Simulation summary

Task: estimate the G₀W₀@HSE06 result for FeTaO4 (space group I41md).
Answer: least direct gap within one spin by G0W0 from HSE06 4.29 eV, splitting of the conduction edge between the spins by G0W0 from HSE06 0.00 eV, band gap by G0W0 from HSE06 4.21 eV and splitting of the valence edge between the spins by G0W0 from HSE06 0.00 eV

Q: What does G₀W₀@HSE06 give for VSbO4 (space group I41md)?
A: The least direct gap within one spin by G0W0 from HSE06 is 2.69 eV, the splitting of the conduction edge between the spins by G0W0 from HSE06 is 0.26 eV, the band gap by G0W0 from HSE06 is 2.10 eV and the splitting of the valence edge between the spins by G0W0 from HSE06 is 2.19 eV.

Q: What does G₀W₀@HSE06 give for rutile manganese(II) fluoride (space group P42/mnm, No. 136)?
A: The least direct gap within one spin by G0W0 from HSE06 is 7.24 eV, the splitting of the conduction edge between the spins by G0W0 from HSE06 is 0.00 eV, the band gap by G0W0 from HSE06 is 7.22 eV and the splitting of the valence edge between the spins by G0W0 from HSE06 is 0.00 eV.
In the lab, it shows a band gap of 9.0 eV (rutile).

Q: What does G₀W₀@HSE06 give for NiAs-type manganese selenide?
A: The least direct gap within one spin by G0W0 from HSE06 is 3.18 eV, the splitting of the conduction edge between the spins by G0W0 from HSE06 is 0.00 eV, the band gap by G0W0 from HSE06 is 2.69 eV and the splitting of the valence edge between the spins by G0W0 from HSE06 is 0.00 eV.
In the lab, MnSe (NaCl type, Fm-3m) shows a band gap of 2.5 eV.

Task: estimate the G₀W₀@HSE06 result for Li4CoTeO6 (space group C2).
Answer: least direct gap within one spin by G0W0 from HSE06 4.83 eV, splitting of the conduction edge between the spins by G0W0 from HSE06 0.06 eV, band gap by G0W0 from HSE06 4.74 eV and splitting of the valence edge between the spins by G0W0 from HSE06 0.64 eV

Q: What does G₀W₀@HSE06 give for nickel trifluoride (space group R-3, No. 148)?
A: The least direct gap within one spin by G0W0 from HSE06 is 3.23 eV, the splitting of the conduction edge between the spins by G0W0 from HSE06 is 0.20 eV, the band gap by G0W0 from HSE06 is 3.00 eV and the splitting of the valence edge between the spins by G0W0 from HSE06 is 0.67 eV.

Task: estimate the G₀W₀@HSE06 result for NiMnI4 (space group R-3m).
Answer: least direct gap within one spin by G0W0 from HSE06 3.42 eV, splitting of the conduction edge between the spins by G0W0 from HSE06 0.76 eV, band gap by G0W0 from HSE06 3.25 eV and splitting of the valence edge between the spins by G0W0 from HSE06 0.21 eV

Q: What does G₀W₀@HSE06 give for perovskite rubidium cobalt fluoride?
A: The least direct gap within one spin by G0W0 from HSE06 is 7.87 eV, the splitting of the conduction edge between the spins by G0W0 from HSE06 is 0.00 eV, the band gap by G0W0 from HSE06 is 7.83 eV and the splitting of the valence edge between the spins by G0W0 from HSE06 is 0.00 eV.

Task: estimate the G₀W₀@HSE06 result for FePO4 (space group Cmcm).
Answer: least direct gap within one spin by G0W0 from HSE06 4.79 eV, splitting of the conduction edge between the spins by G0W0 from HSE06 0.00 eV, band gap by G0W0 from HSE06 4.79 eV and splitting of the valence edge between the spins by G0W0 from HSE06 0.00 eV